Calculated properties

TaP [I41md], free-standing 1.14 nm thick (001) film, 8 atomic layers, unlike faces with the top one Ta-terminated, with 9 F atoms/nm² adsorbed in an ordered layer on the top face, 300 K, current along the more conductive in-plane <100> axis by PBEsol + non-self-consistent spin-orbit coupling on rescaled r2SCAN geometries (remark: not checked against measurements; for the clean film: functionals differ widely on its moments) -> ballistic conductance ratio G/G_clean (same crystallographic direction) 0.740